1. InPd₂Sr₂ in C2/c, No. 15, +1.5% biaxial strain in the (100) plane: r2SCAN distance from In to its farthest first-shell neighbor 2.787 Å, (100) out-of-plane strain -1.475 %
2. AgInSe₄Zn₂ in Pm, No. 6, -1.2% biaxial strain in the (001) plane: LDA distance from In to its farthest first-shell neighbor 2.619 Å, (001) out-of-plane strain 1.332 %
3. In2PAs in Pm, -0.5% biaxial strain in the (001) plane: PBEsol distance from In to its farthest first-shell neighbor 2.634 Å, (001) out-of-plane strain 0.293 %
4. InN₂Sc in Pna2₁, No. 33, +2.4% uniaxial strain along [100]: PBEsol distance from In to its farthest first-shell neighbor 2.181 Å, mean transverse strain ε_trans -1.004 %
5. InN₅Sc₃Y in Cm, No. 8, -1.5% biaxial strain in the (010) plane: PBEsol distance from In to its farthest first-shell neighbor 2.368 Å, (010) out-of-plane strain 0.848 %
6. Al₂Ga₃InN₆ in Cm, No. 8, -1.5% biaxial strain in the (001) plane: PBE distance from In to its farthest first-shell neighbor 2.163 Å, (001) out-of-plane strain 0.751 %
7. orthorhombic perovskite lanthanum indate, -1% biaxial strain in the (001) plane: PBE distance from In to its farthest first-shell neighbor 2.200 Å, (001) out-of-plane strain 0.982 %
8. As₂GaIn₂P in Immm, No. 71, at 1 GPa: PBEsol distance from In to its farthest first-shell neighbor 2.852 Å, volumetric change -1.239 %
9. GaInO₃ in C2/m, No. 12, at 6 GPa: PBEsol distance from In to its farthest first-shell neighbor 2.351 Å, volumetric change -3.756 %